Relaxed structures from a DFT study of an ordered alloy with As on 1 of 16 Ru sites in Ru (P63/mmc); neutral Ru15As cell of symmetry P-6m2, in tension along [0001]

They can include metastable forms, forms that only their symmetry keeps from distorting, and reference structures, such as a clean host or a free molecule. Many lattices were held, and may come from another functional.

The crystal with its guest (Ru15As), relaxed in r2SCAN with the lattice free:
{"group": "P-6m2", "cell": {"a": 5.419, "c": 8.535}, "sites": [["As", "1e", "2/3", "1/3", 0], ["Ru", "1f", "2/3", "1/3", 0.5], ["Ru", "2h", "1/3", "2/3", 0.253], ["Ru", "3j", 0.1696, 0.3392, 0], ["Ru", "3k", 0.1682, 0.3364, 0.5], ["Ru", "6n", 0.3336, 0.1668, 0.2524]]}

The crystal with its guest (Ru15As), relaxed in r2SCAN with its tensile strain held at 1% and its other strains free:
{"group": "P-6m2", "cell": {"a": 5.405, "c": 8.62}, "sites": [["As", "1a", 0, 0, 0], ["Ru", "1b", 0, 0, 0.5], ["Ru", "2i", "2/3", "1/3", 0.2531], ["Ru", "3j", 0.5028, 0.0056, 0], ["Ru", "3k", 0.5016, 0.0031, 0.5], ["Ru", "6n", 0.1667, 0.3334, 0.2531]]}

The crystal with its guest (Ru15As), relaxed in r2SCAN with its tensile strain held at 2.5% and its other strains free:
{"group": "P-6m2", "cell": {"a": 5.386, "c": 8.748}, "sites": [["As", "1a", 0, 0, 0], ["Ru", "1b", 0, 0, 0.5], ["Ru", "2i", "2/3", "1/3", 0.2531], ["Ru", "3j", 0.5025, 0.005, 0], ["Ru", "3k", 0.5016, 0.0033, 0.5], ["Ru", "6n", 0.167, 0.334, 0.2544]]}

The crystal with its guest (Ru15As), relaxed in r2SCAN with its tensile strain held at 5% and its other strains free:
{"group": "P-6m2", "cell": {"a": 5.358, "c": 8.961}, "sites": [["As", "1a", 0, 0, 0], ["Ru", "1b", 0, 0, 0.5], ["Ru", "2i", "2/3", "1/3", 0.2532], ["Ru", "3j", 0.5021, 0.0042, 0], ["Ru", "3k", 0.5016, 0.0032, 0.5], ["Ru", "6n", 0.1675, 0.335, 0.2568]]}

The crystal with its guest (Ru15As), relaxed in r2SCAN with its tensile strain held at 7.5% and its other strains free:
{"group": "P-6m2", "cell": {"a": 5.334, "c": 9.175}, "sites": [["As", "1a", 0, 0, 0], ["Ru", "1b", 0, 0, 0.5], ["Ru", "2i", "2/3", "1/3", 0.2532], ["Ru", "3j", 0.5016, 0.0032, 0], ["Ru", "3k", 0.5015, 0.003, 0.5], ["Ru", "6n", 0.168, 0.336, 0.26]]}

The crystal with its guest (Ru15As), relaxed in r2SCAN with its tensile strain held at 10% and its other strains free:
{"group": "P-6m2", "cell": {"a": 5.313, "c": 9.388}, "sites": [["As", "1a", 0, 0, 0], ["Ru", "1b", 0, 0, 0.5], ["Ru", "2i", "2/3", "1/3", 0.2504], ["Ru", "3j", 0.5011, 0.0023, 0], ["Ru", "3k", 0.5022, 0.0045, 0.5], ["Ru", "6n", 0.1681, 0.3362, 0.2649]]}

The crystal with its guest (Ru15As), relaxed in r2SCAN with its tensile strain held at 12.5% and its other strains free:
{"group": "P-6m2", "cell": {"a": 5.289, "c": 9.601}, "sites": [["As", "1a", 0, 0, 0], ["Ru", "1b", 0, 0, 0.5], ["Ru", "2i", "2/3", "1/3", 0.236], ["Ru", "3j", 0.5002, 0.0005, 0], ["Ru", "3k", 0.5034, 0.0067, 0.5], ["Ru", "6n", 0.1677, 0.3353, 0.2714]]}

The crystal with its guest (Ru15As), relaxed in r2SCAN with its tensile strain held at 15% and its other strains free:
{"group": "P-6m2", "cell": {"a": 5.265, "c": 9.815}, "sites": [["As", "1a", 0, 0, 0], ["Ru", "1b", 0, 0, 0.5], ["Ru", "2i", "2/3", "1/3", 0.2268], ["Ru", "3j", 0.0011, 0.5006, 0], ["Ru", "3k", 0.504, 0.008, 0.5], ["Ru", "6n", 0.1676, 0.3351, 0.2763]]}

The crystal with its guest (Ru15As), relaxed in r2SCAN with its tensile strain held at 8.75% and its other strains free:
{"group": "P-6m2", "cell": {"a": 5.324, "c": 9.281}, "sites": [["As", "1e", "2/3", "1/3", 0], ["Ru", "1f", "2/3", "1/3", 0.5], ["Ru", "2h", "1/3", "2/3", 0.2517], ["Ru", "3j", 0.1681, 0.3361, 0], ["Ru", "3k", 0.1685, 0.3371, 0.5], ["Ru", "6n", 0.3307, 0.1654, 0.2623]]}

The crystal with its guest (Ru15As), relaxed in r2SCAN with its tensile strain held at 11.11% and its other strains free:
{"group": "P-6m2", "cell": {"a": 5.303, "c": 9.483}, "sites": [["As", "1a", 0, 0, 0], ["Ru", "1b", 0, 0, 0.5], ["Ru", "2i", "2/3", "1/3", 0.2437], ["Ru", "3j", 0.5007, 0.0014, 0], ["Ru", "3k", 0.5026, 0.0052, 0.5], ["Ru", "6n", 0.168, 0.3361, 0.2674]]}

The crystal with its guest (Ru15As), relaxed in PBEsol with the lattice free:
{"group": "P-6m2", "cell": {"a": 5.394, "c": 8.508}, "sites": [["As", "1a", 0, 0, 0], ["Ru", "1b", 0, 0, 0.5], ["Ru", "2i", "2/3", "1/3", 0.2527], ["Ru", "3j", 0.5027, 0.0054, 0], ["Ru", "3k", 0.5014, 0.0028, 0.5], ["Ru", "6n", 0.1666, 0.3333, 0.2523]]}

The crystal with its guest (Ru15As), relaxed in PBEsol with its tensile strain held at 1% and its other strains free:
{"group": "P-6m2", "cell": {"a": 5.38, "c": 8.593}, "sites": [["As", "1a", 0, 0, 0], ["Ru", "1b", 0, 0, 0.5], ["Ru", "2i", "2/3", "1/3", 0.2527], ["Ru", "3j", 0.5026, 0.0051, 0], ["Ru", "3k", 0.5014, 0.0029, 0.5], ["Ru", "6n", 0.1668, 0.3336, 0.2531]]}

The crystal with its guest (Ru15As), relaxed in PBEsol with its tensile strain held at 2.5% and its other strains free:
{"group": "P-6m2", "cell": {"a": 5.361, "c": 8.721}, "sites": [["As", "1e", "2/3", "1/3", 0], ["Ru", "1f", "2/3", "1/3", 0.5], ["Ru", "2h", "1/3", "2/3", 0.2527], ["Ru", "3j", 0.169, 0.338, 0], ["Ru", "3k", 0.1682, 0.3363, 0.5], ["Ru", "6n", 0.3325, 0.1662, 0.2543]]}

The crystal with its guest (Ru15As), relaxed in PBEsol with its tensile strain held at 5% and its other strains free:
{"group": "P-6m2", "cell": {"a": 5.334, "c": 8.934}, "sites": [["As", "1a", 0, 0, 0], ["Ru", "1b", 0, 0, 0.5], ["Ru", "2i", "2/3", "1/3", 0.2527], ["Ru", "3j", 0.5019, 0.0039, 0], ["Ru", "3k", 0.5015, 0.003, 0.5], ["Ru", "6n", 0.1676, 0.3353, 0.2566]]}

The crystal with its guest (Ru15As), relaxed in PBEsol with its tensile strain held at 7.5% and its other strains free:
{"group": "P-6m2", "cell": {"a": 5.311, "c": 9.147}, "sites": [["As", "1a", 0, 0, 0], ["Ru", "1b", 0, 0, 0.5], ["Ru", "2i", "2/3", "1/3", 0.2527], ["Ru", "3j", 0.5015, 0.0031, 0], ["Ru", "3k", 0.5014, 0.0029, 0.5], ["Ru", "6n", 0.168, 0.3361, 0.2594]]}

The crystal with its guest (Ru15As), relaxed in PBEsol with its tensile strain held at 10% and its other strains free:
{"group": "P-6m2", "cell": {"a": 5.29, "c": 9.359}, "sites": [["As", "1a", 0, 0, 0], ["Ru", "1b", 0, 0, 0.5], ["Ru", "2i", "2/3", "1/3", 0.2498], ["Ru", "3j", 0.501, 0.0021, 0], ["Ru", "3k", 0.502, 0.004, 0.5], ["Ru", "6n", 0.1682, 0.3363, 0.264]]}

The crystal with its guest (Ru15As), relaxed in PBEsol with its tensile strain held at 12.5% and its other strains free:
{"group": "P-6m2", "cell": {"a": 5.264, "c": 9.572}, "sites": [["As", "1a", 0, 0, 0], ["Ru", "1b", 0, 0, 0.5], ["Ru", "2i", "2/3", "1/3", 0.2372], ["Ru", "3j", 0.5003, 0.0005, 0], ["Ru", "3k", 0.5026, 0.0051, 0.5], ["Ru", "6n", 0.1679, 0.3359, 0.2696]]}

The crystal with its guest (Ru15As), relaxed in PBEsol with its tensile strain held at 15% and its other strains free:
{"group": "P-6m2", "cell": {"a": 5.24, "c": 9.785}, "sites": [["As", "1a", 0, 0, 0], ["Ru", "1b", 0, 0, 0.5], ["Ru", "2i", "2/3", "1/3", 0.2285], ["Ru", "3j", 0.0006, 0.5003, 0], ["Ru", "3k", 0.5033, 0.0066, 0.5], ["Ru", "6n", 0.1675, 0.3351, 0.275]]}

The crystal with its guest (Ru15As), relaxed in PBEsol with its tensile strain held at 11.25% and its other strains free:
{"group": "P-6m2", "cell": {"a": 5.278, "c": 9.466}, "sites": [["As", "1e", "2/3", "1/3", 0], ["Ru", "1f", "2/3", "1/3", 0.5], ["Ru", "2h", "1/3", "2/3", 0.2446], ["Ru", "3j", 0.1674, 0.3348, 0], ["Ru", "3k", 0.1689, 0.3377, 0.5], ["Ru", "6n", 0.3302, 0.1651, 0.2664]]}

The crystal with its guest (Ru15As), relaxed in RPBE with the lattice free:
{"group": "P-6m2", "cell": {"a": 5.482, "c": 8.64}, "sites": [["As", "1a", 0, 0, 0], ["Ru", "1b", 0, 0, 0.5], ["Ru", "2i", "2/3", "1/3", 0.2529], ["Ru", "3j", 0.5029, 0.0057, 0], ["Ru", "3k", 0.5014, 0.0028, 0.5], ["Ru", "6n", 0.1667, 0.3333, 0.2526]]}

The crystal with its guest (Ru15As), relaxed in RPBE with its tensile strain held at 1% and its other strains free:
{"group": "P-6m2", "cell": {"a": 5.468, "c": 8.726}, "sites": [["As", "1a", 0, 0, 0], ["Ru", "1b", 0, 0, 0.5], ["Ru", "2i", "2/3", "1/3", 0.2529], ["Ru", "3j", 0.5027, 0.0054, 0], ["Ru", "3k", 0.5014, 0.0029, 0.5], ["Ru", "6n", 0.1668, 0.3337, 0.2533]]}

The crystal with its guest (Ru15As), relaxed in RPBE with its tensile strain held at 2.5% and its other strains free:
{"group": "P-6m2", "cell": {"a": 5.449, "c": 8.856}, "sites": [["As", "1a", 0, 0, 0], ["Ru", "1b", 0, 0, 0.5], ["Ru", "2i", "2/3", "1/3", 0.2529], ["Ru", "3j", 0.5024, 0.0048, 0], ["Ru", "3k", 0.5015, 0.0031, 0.5], ["Ru", "6n", 0.1672, 0.3343, 0.2547]]}

The crystal with its guest (Ru15As), relaxed in RPBE with its tensile strain held at 5% and its other strains free:
{"group": "P-6m2", "cell": {"a": 5.423, "c": 9.072}, "sites": [["As", "1e", "2/3", "1/3", 0], ["Ru", "1f", "2/3", "1/3", 0.5], ["Ru", "2h", "1/3", "2/3", 0.2529], ["Ru", "3j", 0.1686, 0.3373, 0], ["Ru", "3k", 0.1683, 0.3366, 0.5], ["Ru", "6n", 0.3312, 0.1656, 0.2572]]}

The crystal with its guest (Ru15As), relaxed in RPBE with its tensile strain held at 7.5% and its other strains free:
{"group": "P-6m2", "cell": {"a": 5.4, "c": 9.288}, "sites": [["As", "1a", 0, 0, 0], ["Ru", "1b", 0, 0, 0.5], ["Ru", "2i", "2/3", "1/3", 0.2528], ["Ru", "3j", 0.5015, 0.0031, 0], ["Ru", "3k", 0.5016, 0.0032, 0.5], ["Ru", "6n", 0.1682, 0.3364, 0.2602]]}

The crystal with its guest (Ru15As), relaxed in RPBE with its tensile strain held at 10% and its other strains free:
{"group": "P-6m2", "cell": {"a": 5.378, "c": 9.504}, "sites": [["As", "1a", 0, 0, 0], ["Ru", "1b", 0, 0, 0.5], ["Ru", "2i", "2/3", "1/3", 0.2502], ["Ru", "3j", 0.501, 0.002, 0], ["Ru", "3k", 0.5022, 0.0044, 0.5], ["Ru", "6n", 0.1683, 0.3365, 0.2653]]}

The crystal with its guest (Ru15As), relaxed in RPBE with its tensile strain held at 12.5% and its other strains free:
{"group": "P-6m2", "cell": {"a": 5.354, "c": 9.72}, "sites": [["As", "1e", "2/3", "1/3", 0], ["Ru", "1f", "2/3", "1/3", 0.5], ["Ru", "2h", "1/3", "2/3", 0.2359], ["Ru", "3j", 0.1668, 0.3337, 0], ["Ru", "3k", 0.1698, 0.3397, 0.5], ["Ru", "6n", 0.331, 0.1655, 0.2711]]}

The crystal with its guest (Ru15As), relaxed in RPBE with its tensile strain held at 11.25% and its other strains free:
{"group": "P-6m2", "cell": {"a": 5.367, "c": 9.612}, "sites": [["As", "1a", 0, 0, 0], ["Ru", "1b", 0, 0, 0.5], ["Ru", "2i", "2/3", "1/3", 0.2433], ["Ru", "3j", 0.5006, 0.0012, 0], ["Ru", "3k", 0.5026, 0.0052, 0.5], ["Ru", "6n", 0.1682, 0.3363, 0.268]]}

The crystal with its guest (Ru15As), relaxed in RPBE with its tensile strain held at 15% and its other strains free:
{"group": "P-6m2", "cell": {"a": 5.331, "c": 9.936}, "sites": [["As", "1e", "2/3", "1/3", 0], ["Ru", "1f", "2/3", "1/3", 0.5], ["Ru", "2h", "1/3", "2/3", 0.2278], ["Ru", "3j", 0.1663, 0.3326, 0], ["Ru", "3k", 0.1707, 0.3415, 0.5], ["Ru", "6n", 0.332, 0.166, 0.2767]]}
